Boltzmann equation in r2SCAN, with La's mass set to 23 predicts that LaGaTeO6 (space group No. 163) (temperature: 300, mass of: La, mass: 23.0) has an average lattice thermal conductivity at room temperature (BTE, r2SCAN) with the atomic mass of one element changed of 9.35 W/(m·K), a largest eigenvalue of κ_lat (r2SCAN, phonon BTE, T = 300 K, one element's mass altered) of 10.59 W/(m·K), a minimum over directions of the lattice thermal conductivity κl at room temperature from r2SCAN Boltzmann transport with mass substitution on one element of 6.85 W/(m·K), a ratio of maximum to minimum directional lattice thermal conductivity at room temperature from the Boltzmann transport equation with r2SCAN and an altered atomic mass for one element of 1.54, an orientationally averaged lattice thermal conductivity κl at room temperature with monoisotopic elements and mass substitution on one species (Peierls–Boltzmann equation, r2SCAN) of 9.42 W/(m·K) and a mean relative phonon linewidth at room temperature (BTE, r2SCAN, one element's mass changed) of 1.72 %.
Boltzmann equation in r2SCAN, with In's mass set to 69.7 predicts that Sr3In2P4 (space group C2/c) (temperature: 300, mass of: In, mass: 69.7) has an average lattice thermal conductivity at room temperature (BTE, r2SCAN) with the atomic mass of one element changed of 1.21 W/(m·K), a largest eigenvalue of κ_lat (r2SCAN, phonon BTE, T = 300 K, one element's mass altered) of 1.37 W/(m·K), a minimum over directions of the lattice thermal conductivity κl at room temperature from r2SCAN Boltzmann transport with mass substitution on one element of 1.07 W/(m·K), a ratio of maximum to minimum directional lattice thermal conductivity at room temperature from the Boltzmann transport equation with r2SCAN and an altered atomic mass for one element of 1.29, an orientationally averaged lattice thermal conductivity κl at room temperature with monoisotopic elements and mass substitution on one species (Peierls–Boltzmann equation, r2SCAN) of 1.21 W/(m·K) and a mean relative phonon linewidth at room temperature (BTE, r2SCAN, one element's mass changed) of 3.28 %.
Boltzmann equation in r2SCAN, with Mg's mass set to 112.4 predicts that ordered Mg0.125Cd0.875O (space group No. 156) (temperature: 300, mass of: Mg, mass: 112.4) has an average lattice thermal conductivity at room temperature (BTE, r2SCAN) with the atomic mass of one element changed of 7.95 W/(m·K), a largest eigenvalue of κ_lat (r2SCAN, phonon BTE, T = 300 K, one element's mass altered) of 9.68 W/(m·K), a minimum over directions of the lattice thermal conductivity κl at room temperature from r2SCAN Boltzmann transport with mass substitution on one element of 7.08 W/(m·K), a ratio of maximum to minimum directional lattice thermal conductivity at room temperature from the Boltzmann transport equation with r2SCAN and an altered atomic mass for one element of 1.37, an orientationally averaged lattice thermal conductivity κl at room temperature with monoisotopic elements and mass substitution on one species (Peierls–Boltzmann equation, r2SCAN) of 8.24 W/(m·K) and a mean relative phonon linewidth at room temperature (BTE, r2SCAN, one element's mass changed) of 1.36 %.
Boltzmann equation in r2SCAN, with In's mass set to 24 gives LiMgInO3 (space group Imm2) (temperature: 300, mass of: In, mass: 24.0) an average lattice thermal conductivity at room temperature (BTE, r2SCAN) with the atomic mass of one element changed of 9.67 W/(m·K), a largest eigenvalue of κ_lat (r2SCAN, phonon BTE, T = 300 K, one element's mass altered) of 10.89 W/(m·K), a minimum over directions of the lattice thermal conductivity κl at room temperature from r2SCAN Boltzmann transport with mass substitution on one element of 7.55 W/(m·K), a ratio of maximum to minimum directional lattice thermal conductivity at room temperature from the Boltzmann transport equation with r2SCAN and an altered atomic mass for one element of 1.44, an orientationally averaged lattice thermal conductivity κl at room temperature with monoisotopic elements and mass substitution on one species (Peierls–Boltzmann equation, r2SCAN) of 9.75 W/(m·K) and a mean relative phonon linewidth at room temperature (BTE, r2SCAN, one element's mass changed) of 3.56 %.
Boltzmann equation in r2SCAN+rVV10, with Te's mass set to 32.1 gives CuInTeS (space group No. 24) (temperature: 300, mass of: Te, mass: 32.1) an average lattice thermal conductivity at room temperature (BTE, r2SCAN) with the atomic mass of one element changed of 6.53 W/(m·K), a largest eigenvalue of κ_lat (r2SCAN, phonon BTE, T = 300 K, one element's mass altered) of 6.81 W/(m·K), a minimum over directions of the lattice thermal conductivity κl at room temperature from r2SCAN Boltzmann transport with mass substitution on one element of 6.03 W/(m·K), a ratio of maximum to minimum directional lattice thermal conductivity at room temperature from the Boltzmann transport equation with r2SCAN and an altered atomic mass for one element of 1.13, an orientationally averaged lattice thermal conductivity κl at room temperature with monoisotopic elements and mass substitution on one species (Peierls–Boltzmann equation, r2SCAN) of 6.56 W/(m·K) and a mean relative phonon linewidth at room temperature (BTE, r2SCAN, one element's mass changed) of 1.70 %.
Boltzmann equation in r2SCAN+rVV10, with Cd's mass set to 65.4 predicts that ordered Mg0.5Hg0.25Cd0.25Se (space group No. 121) (temperature: 300, grain: 50, mass of: Cd, mass: 65.4) has an average lattice thermal conductivity at room temperature (BTE, r2SCAN) with the atomic mass of one element changed of 1.91 W/(m·K), a largest eigenvalue of κ_lat (r2SCAN, phonon BTE, T = 300 K, one element's mass altered) of 2.14 W/(m·K), a minimum over directions of the lattice thermal conductivity κl at room temperature from r2SCAN Boltzmann transport with mass substitution on one element of 1.45 W/(m·K), a ratio of maximum to minimum directional lattice thermal conductivity at room temperature from the Boltzmann transport equation with r2SCAN and an altered atomic mass for one element of 1.48, an orientationally averaged lattice thermal conductivity κl at room temperature with monoisotopic elements and mass substitution on one species (Peierls–Boltzmann equation, r2SCAN) of 1.94 W/(m·K) and a mean relative phonon linewidth at room temperature (BTE, r2SCAN, one element's mass changed) of 2.54 %.
Boltzmann equation in r2SCAN+rVV10, with Mg's mass set to 96 gives MgMoN2 (space group P63/mmc) (temperature: 300, grain: 20, mass of: Mg, mass: 96.0) an average lattice thermal conductivity at room temperature (BTE, r2SCAN) with the atomic mass of one element changed of 44.11 W/(m·K), a largest eigenvalue of κ_lat (r2SCAN, phonon BTE, T = 300 K, one element's mass altered) of 51.15 W/(m·K), a minimum over directions of the lattice thermal conductivity κl at room temperature from r2SCAN Boltzmann transport with mass substitution on one element of 30.04 W/(m·K), a ratio of maximum to minimum directional lattice thermal conductivity at room temperature from the Boltzmann transport equation with r2SCAN and an altered atomic mass for one element of 1.70, an orientationally averaged lattice thermal conductivity κl at room temperature with monoisotopic elements and mass substitution on one species (Peierls–Boltzmann equation, r2SCAN) of 67.86 W/(m·K) and a mean relative phonon linewidth at room temperature (BTE, r2SCAN, one element's mass changed) of 0.31 %.
Boltzmann equation in r2SCAN, with Ti's mass set to 178.5 gives TiSiO4 (titanium orthosilicate) (space group No. 65) (temperature: 300, mass of: Ti, mass: 178.5) an average lattice thermal conductivity at room temperature (BTE, r2SCAN) with the atomic mass of one element changed of 25.00 W/(m·K), a largest eigenvalue of κ_lat (r2SCAN, phonon BTE, T = 300 K, one element's mass altered) of 34.86 W/(m·K), a minimum over directions of the lattice thermal conductivity κl at room temperature from r2SCAN Boltzmann transport with mass substitution on one element of 19.32 W/(m·K), a ratio of maximum to minimum directional lattice thermal conductivity at room temperature from the Boltzmann transport equation with r2SCAN and an altered atomic mass for one element of 1.80, an orientationally averaged lattice thermal conductivity κl at room temperature with monoisotopic elements and mass substitution on one species (Peierls–Boltzmann equation, r2SCAN) of 25.84 W/(m·K) and a mean relative phonon linewidth at room temperature (BTE, r2SCAN, one element's mass changed) of 1.51 %.
Boltzmann equation in r2SCAN, with Be's mass set to 6.4 predicts that B3 beryllium sulfide (temperature: 300, mass of: Be, mass: 6.4) has an average lattice thermal conductivity at room temperature (BTE, r2SCAN) with the atomic mass of one element changed of 228.42 W/(m·K), a largest eigenvalue of κ_lat (r2SCAN, phonon BTE, T = 300 K, one element's mass altered) of 228.42 W/(m·K), a minimum over directions of the lattice thermal conductivity κl at room temperature from r2SCAN Boltzmann transport with mass substitution on one element of 228.42 W/(m·K), a ratio of maximum to minimum directional lattice thermal conductivity at room temperature from the Boltzmann transport equation with r2SCAN and an altered atomic mass for one element of 1.00, an orientationally averaged lattice thermal conductivity κl at room temperature with monoisotopic elements and mass substitution on one species (Peierls–Boltzmann equation, r2SCAN) of 297.18 W/(m·K) and a mean relative phonon linewidth at room temperature (BTE, r2SCAN, one element's mass changed) of 0.30 %.
Boltzmann equation in r2SCAN+rVV10, with Hg's mass set to 112.4 gives ordered Hg0.5Zn0.5SiAs2 (space group No. 82) (temperature: 300, mass of: Hg, mass: 112.4) an average lattice thermal conductivity at room temperature (BTE, r2SCAN) with the atomic mass of one element changed of 6.27 W/(m·K), a largest eigenvalue of κ_lat (r2SCAN, phonon BTE, T = 300 K, one element's mass altered) of 6.78 W/(m·K), a minimum over directions of the lattice thermal conductivity κl at room temperature from r2SCAN Boltzmann transport with mass substitution on one element of 5.25 W/(m·K), a ratio of maximum to minimum directional lattice thermal conductivity at room temperature from the Boltzmann transport equation with r2SCAN and an altered atomic mass for one element of 1.29, an orientationally averaged lattice thermal conductivity κl at room temperature with monoisotopic elements and mass substitution on one species (Peierls–Boltzmann equation, r2SCAN) of 6.39 W/(m·K) and a mean relative phonon linewidth at room temperature (BTE, r2SCAN, one element's mass changed) of 1.03 %.
Boltzmann equation in r2SCAN+rVV10, with Se's mass set to 127 predicts that silver copper tantalum selenide (AgCu2TaSe4) (space group No. 111) (temperature: 300, mass of: Se, mass: 127.0) has an average lattice thermal conductivity at room temperature (BTE, r2SCAN) with the atomic mass of one element changed of 3.17 W/(m·K), a largest eigenvalue of κ_lat (r2SCAN, phonon BTE, T = 300 K, one element's mass altered) of 3.61 W/(m·K), a minimum over directions of the lattice thermal conductivity κl at room temperature from r2SCAN Boltzmann transport with mass substitution on one element of 2.29 W/(m·K), a ratio of maximum to minimum directional lattice thermal conductivity at room temperature from the Boltzmann transport equation with r2SCAN and an altered atomic mass for one element of 1.58, an orientationally averaged lattice thermal conductivity κl at room temperature with monoisotopic elements and mass substitution on one species (Peierls–Boltzmann equation, r2SCAN) of 3.20 W/(m·K) and a mean relative phonon linewidth at room temperature (BTE, r2SCAN, one element's mass changed) of 1.80 %.
Boltzmann equation in r2SCAN, with Rb's mass set to 10 gives rubidium copper tantalum telluride (RbCu2TaTe4) (space group No. 40) (temperature: 300, mass of: Rb, mass: 10.0) an average lattice thermal conductivity at room temperature (BTE, r2SCAN) with the atomic mass of one element changed of 0.52 W/(m·K), a largest eigenvalue of κ_lat (r2SCAN, phonon BTE, T = 300 K, one element's mass altered) of 0.86 W/(m·K), a minimum over directions of the lattice thermal conductivity κl at room temperature from r2SCAN Boltzmann transport with mass substitution on one element of 0.20 W/(m·K), a ratio of maximum to minimum directional lattice thermal conductivity at room temperature from the Boltzmann transport equation with r2SCAN and an altered atomic mass for one element of 4.35, an orientationally averaged lattice thermal conductivity κl at room temperature with monoisotopic elements and mass substitution on one species (Peierls–Boltzmann equation, r2SCAN) of 0.52 W/(m·K) and a mean relative phonon linewidth at room temperature (BTE, r2SCAN, one element's mass changed) of 6.44 %.
Boltzmann equation in r2SCAN, with As's mass set to 16 predicts that B6As (space group R-3m) (temperature: 300, mass of: As, mass: 16.0) has an average lattice thermal conductivity at room temperature (BTE, r2SCAN) with the atomic mass of one element changed of 174.16 W/(m·K), a largest eigenvalue of κ_lat (r2SCAN, phonon BTE, T = 300 K, one element's mass altered) of 175.61 W/(m·K), a minimum over directions of the lattice thermal conductivity κl at room temperature from r2SCAN Boltzmann transport with mass substitution on one element of 171.25 W/(m·K), a ratio of maximum to minimum directional lattice thermal conductivity at room temperature from the Boltzmann transport equation with r2SCAN and an altered atomic mass for one element of 1.03, an orientationally averaged lattice thermal conductivity κl at room temperature with monoisotopic elements and mass substitution on one species (Peierls–Boltzmann equation, r2SCAN) of 199.89 W/(m·K) and a mean relative phonon linewidth at room temperature (BTE, r2SCAN, one element's mass changed) of 0.15 %.
Boltzmann equation in r2SCAN, with Ca's mass set to 87.6 gives Ca6N3I2Br (space group No. 164) (temperature: 300, grain: 20, mass of: Ca, mass: 87.6) an average lattice thermal conductivity at room temperature (BTE, r2SCAN) with the atomic mass of one element changed of 3.61 W/(m·K), a largest eigenvalue of κ_lat (r2SCAN, phonon BTE, T = 300 K, one element's mass altered) of 4.46 W/(m·K), a minimum over directions of the lattice thermal conductivity κl at room temperature from r2SCAN Boltzmann transport with mass substitution on one element of 1.92 W/(m·K), a ratio of maximum to minimum directional lattice thermal conductivity at room temperature from the Boltzmann transport equation with r2SCAN and an altered atomic mass for one element of 2.32, an orientationally averaged lattice thermal conductivity κl at room temperature with monoisotopic elements and mass substitution on one species (Peierls–Boltzmann equation, r2SCAN) of 3.65 W/(m·K) and a mean relative phonon linewidth at room temperature (BTE, r2SCAN, one element's mass changed) of 2.90 %.
Boltzmann equation in r2SCAN, with Sr's mass set to 137.3 gives strontium calcium oxide (SrCa2O3) (space group No. 164) (temperature: 300, mass of: Sr, mass: 137.3) an average lattice thermal conductivity at room temperature (BTE, r2SCAN) with the atomic mass of one element changed of 8.08 W/(m·K), a largest eigenvalue of κ_lat (r2SCAN, phonon BTE, T = 300 K, one element's mass altered) of 8.99 W/(m·K), a minimum over directions of the lattice thermal conductivity κl at room temperature from r2SCAN Boltzmann transport with mass substitution on one element of 6.27 W/(m·K), a ratio of maximum to minimum directional lattice thermal conductivity at room temperature from the Boltzmann transport equation with r2SCAN and an altered atomic mass for one element of 1.43, an orientationally averaged lattice thermal conductivity κl at room temperature with monoisotopic elements and mass substitution on one species (Peierls–Boltzmann equation, r2SCAN) of 8.16 W/(m·K) and a mean relative phonon linewidth at room temperature (BTE, r2SCAN, one element's mass changed) of 2.09 %.
Boltzmann equation in r2SCAN, with Te's mass set to 74.9 gives ZnInAsTe (space group No. 160) (temperature: 300, mass of: Te, mass: 74.9) an average lattice thermal conductivity at room temperature (BTE, r2SCAN) with the atomic mass of one element changed of 12.66 W/(m·K), a largest eigenvalue of κ_lat (r2SCAN, phonon BTE, T = 300 K, one element's mass altered) of 13.58 W/(m·K), a minimum over directions of the lattice thermal conductivity κl at room temperature from r2SCAN Boltzmann transport with mass substitution on one element of 10.82 W/(m·K), a ratio of maximum to minimum directional lattice thermal conductivity at room temperature from the Boltzmann transport equation with r2SCAN and an altered atomic mass for one element of 1.25, an orientationally averaged lattice thermal conductivity κl at room temperature with monoisotopic elements and mass substitution on one species (Peierls–Boltzmann equation, r2SCAN) of 12.85 W/(m·K) and a mean relative phonon linewidth at room temperature (BTE, r2SCAN, one element's mass changed) of 1.23 %.
Boltzmann equation in r2SCAN, with Al's mass set to 65.4 predicts that CuAlGeS4 (space group I-4) (temperature: 300, mass of: Al, mass: 65.4) has an average lattice thermal conductivity at room temperature (BTE, r2SCAN) with the atomic mass of one element changed of 11.46 W/(m·K), a largest eigenvalue of κ_lat (r2SCAN, phonon BTE, T = 300 K, one element's mass altered) of 14.37 W/(m·K), a minimum over directions of the lattice thermal conductivity κl at room temperature from r2SCAN Boltzmann transport with mass substitution on one element of 10.01 W/(m·K), a ratio of maximum to minimum directional lattice thermal conductivity at room temperature from the Boltzmann transport equation with r2SCAN and an altered atomic mass for one element of 1.44, an orientationally averaged lattice thermal conductivity κl at room temperature with monoisotopic elements and mass substitution on one species (Peierls–Boltzmann equation, r2SCAN) of 11.68 W/(m·K) and a mean relative phonon linewidth at room temperature (BTE, r2SCAN, one element's mass changed) of 1.50 %.
Boltzmann equation in r2SCAN, with Zn's mass set to 20 gives Ca2ZnN2 (space group I4/mmm) (temperature: 300, mass of: Zn, mass: 20.0) an average lattice thermal conductivity at room temperature (BTE, r2SCAN) with the atomic mass of one element changed of 13.02 W/(m·K), a largest eigenvalue of κ_lat (r2SCAN, phonon BTE, T = 300 K, one element's mass altered) of 13.11 W/(m·K), a minimum over directions of the lattice thermal conductivity κl at room temperature from r2SCAN Boltzmann transport with mass substitution on one element of 12.98 W/(m·K), a ratio of maximum to minimum directional lattice thermal conductivity at room temperature from the Boltzmann transport equation with r2SCAN and an altered atomic mass for one element of 1.01, an orientationally averaged lattice thermal conductivity κl at room temperature with monoisotopic elements and mass substitution on one species (Peierls–Boltzmann equation, r2SCAN) of 13.63 W/(m·K) and a mean relative phonon linewidth at room temperature (BTE, r2SCAN, one element's mass changed) of 1.40 %.
Boltzmann equation in r2SCAN+rVV10, with Li's mass set to 23 gives lithium calcium arsenide (LiCaAs) (space group No. 62) (temperature: 300, mass of: Li, mass: 23.0) an average lattice thermal conductivity at room temperature (BTE, r2SCAN) with the atomic mass of one element changed of 3.99 W/(m·K), a largest eigenvalue of κ_lat (r2SCAN, phonon BTE, T = 300 K, one element's mass altered) of 4.86 W/(m·K), a minimum over directions of the lattice thermal conductivity κl at room temperature from r2SCAN Boltzmann transport with mass substitution on one element of 3.48 W/(m·K), a ratio of maximum to minimum directional lattice thermal conductivity at room temperature from the Boltzmann transport equation with r2SCAN and an altered atomic mass for one element of 1.39, an orientationally averaged lattice thermal conductivity κl at room temperature with monoisotopic elements and mass substitution on one species (Peierls–Boltzmann equation, r2SCAN) of 4.12 W/(m·K) and a mean relative phonon linewidth at room temperature (BTE, r2SCAN, one element's mass changed) of 1.10 %.
Boltzmann equation in r2SCAN+rVV10, with Ga's mass set to 27 predicts that zinc manganese gallium sulfide (ZnMnGa4S8) (space group No. 81) (temperature: 300, mass of: Ga, mass: 27.0) (remark: without scattering by spins) has an average lattice thermal conductivity at room temperature (BTE, r2SCAN) with the atomic mass of one element changed of 10.50 W/(m·K), a largest eigenvalue of κ_lat (r2SCAN, phonon BTE, T = 300 K, one element's mass altered) of 11.35 W/(m·K), a minimum over directions of the lattice thermal conductivity κl at room temperature from r2SCAN Boltzmann transport with mass substitution on one element of 10.07 W/(m·K), a ratio of maximum to minimum directional lattice thermal conductivity at room temperature from the Boltzmann transport equation with r2SCAN and an altered atomic mass for one element of 1.13, an orientationally averaged lattice thermal conductivity κl at room temperature with monoisotopic elements and mass substitution on one species (Peierls–Boltzmann equation, r2SCAN) of 10.72 W/(m·K) and a r2SCAN phonon thermal conductivity in the a direction at room temperature from Boltzmann transport theory with one element's mass artificially altered of 10.07 W/(m·K).
Boltzmann equation in r2SCAN, with Mg's mass set to 72.6 predicts that orthorhombic magnesium germanium nitride (space group No. 33) (temperature: 300, mass of: Mg, mass: 72.6) has an average lattice thermal conductivity at room temperature (BTE, r2SCAN) with the atomic mass of one element changed of 51.58 W/(m·K), a largest eigenvalue of κ_lat (r2SCAN, phonon BTE, T = 300 K, one element's mass altered) of 53.15 W/(m·K), a minimum over directions of the lattice thermal conductivity κl at room temperature from r2SCAN Boltzmann transport with mass substitution on one element of 50.02 W/(m·K), a ratio of maximum to minimum directional lattice thermal conductivity at room temperature from the Boltzmann transport equation with r2SCAN and an altered atomic mass for one element of 1.06, an orientationally averaged lattice thermal conductivity κl at room temperature with monoisotopic elements and mass substitution on one species (Peierls–Boltzmann equation, r2SCAN) of 57.51 W/(m·K) and a mean relative phonon linewidth at room temperature (BTE, r2SCAN, one element's mass changed) of 0.54 %.
Boltzmann equation in r2SCAN, with Hg's mass set to 112.4 predicts that mercury zinc sulfide (HgZn2S3) (space group No. 9) (temperature: 300, mass of: Hg, mass: 112.4) has an average lattice thermal conductivity at room temperature (BTE, r2SCAN) with the atomic mass of one element changed of 2.92 W/(m·K), a largest eigenvalue of κ_lat (r2SCAN, phonon BTE, T = 300 K, one element's mass altered) of 3.25 W/(m·K), a minimum over directions of the lattice thermal conductivity κl at room temperature from r2SCAN Boltzmann transport with mass substitution on one element of 2.63 W/(m·K), a ratio of maximum to minimum directional lattice thermal conductivity at room temperature from the Boltzmann transport equation with r2SCAN and an altered atomic mass for one element of 1.23, an orientationally averaged lattice thermal conductivity κl at room temperature with monoisotopic elements and mass substitution on one species (Peierls–Boltzmann equation, r2SCAN) of 2.95 W/(m·K) and a mean relative phonon linewidth at room temperature (BTE, r2SCAN, one element's mass changed) of 2.29 %.
Boltzmann equation in r2SCAN, with Mg's mass set to 9 gives ordered Mg0.5Cd0.5SnAs2 (space group No. 82) (temperature: 300, mass of: Mg, mass: 9.0) an average lattice thermal conductivity at room temperature (BTE, r2SCAN) with the atomic mass of one element changed of 8.57 W/(m·K), a largest eigenvalue of κ_lat (r2SCAN, phonon BTE, T = 300 K, one element's mass altered) of 8.68 W/(m·K), a minimum over directions of the lattice thermal conductivity κl at room temperature from r2SCAN Boltzmann transport with mass substitution on one element of 8.35 W/(m·K), a ratio of maximum to minimum directional lattice thermal conductivity at room temperature from the Boltzmann transport equation with r2SCAN and an altered atomic mass for one element of 1.04, an orientationally averaged lattice thermal conductivity κl at room temperature with monoisotopic elements and mass substitution on one species (Peierls–Boltzmann equation, r2SCAN) of 8.73 W/(m·K) and a mean relative phonon linewidth at room temperature (BTE, r2SCAN, one element's mass changed) of 0.78 %.
Boltzmann equation in r2SCAN+rVV10, with Cs's mass set to 39.1 predicts that cesium lithium cadmium telluride (CsLiCdTe2) (space group No. 119) (temperature: 300, mass of: Cs, mass: 39.1) has an average lattice thermal conductivity at room temperature (BTE, r2SCAN) with the atomic mass of one element changed of 1.42 W/(m·K), a largest eigenvalue of κ_lat (r2SCAN, phonon BTE, T = 300 K, one element's mass altered) of 1.72 W/(m·K), a minimum over directions of the lattice thermal conductivity κl at room temperature from r2SCAN Boltzmann transport with mass substitution on one element of 0.80 W/(m·K), a ratio of maximum to minimum directional lattice thermal conductivity at room temperature from the Boltzmann transport equation with r2SCAN and an altered atomic mass for one element of 2.15, an orientationally averaged lattice thermal conductivity κl at room temperature with monoisotopic elements and mass substitution on one species (Peierls–Boltzmann equation, r2SCAN) of 1.44 W/(m·K) and a mean relative phonon linewidth at room temperature (BTE, r2SCAN, one element's mass changed) of 2.60 %.